crystal	case	method	remark	result
H-terminated Si(111)	reaction SiHCl(g) + H* → SiH2Cl* (insertion in a surface bond) at a surface Si atom, calculated in a cell of 1.15 square nanometers	HSE06-D3(BJ)//r2SCAN+rVV10	its k-points omit Γ, so the gap may be too wide	calculated pre-reaction bandgap of the thin slab with surface states included 1.68 eV; highest occupied level of the slab relative to the vacuum level before the reaction -5.24 eV; E_LUMO of the slab vs. vacuum (before the step) -3.56 eV; calculated thin-slab E_g at the TS including surface states 1.67 eV; calculated electronic gap of the thin slab model with its surface states after reaction and before any product desorbs 1.68 eV
amorphous SiO2 with 2.1 OSiMe3 and 2.1 OH per nm²	etch step (*O)3Si(OH) + H2O(g) → (*O)2Si(OH)2 + *OH (H2O breaking the Si-O back bond), at the Si that starts bonded to O at 1.60, O at 1.61, O at 1.62 and O at 1.65 Å, whose 1.65 Å bond breaks, 1.45 nm² cell	HSE06-D3(BJ)//r2SCAN+rVV10	one patch of a glass that a learned potential made; one site of one small amorphous model	calculated pre-reaction bandgap of the thin slab with surface states 6.50 eV; highest occupied level of the slab relative to the vacuum level before reaction -7.68 eV; energy of the lowest unoccupied state of the initial slab, referenced to vacuum -1.18 eV; calculated E_g of the thin slab at the TS, surface states included 5.66 eV; calculated post-reaction thin-slab bandgap (products adsorbed, surface states included) 6.47 eV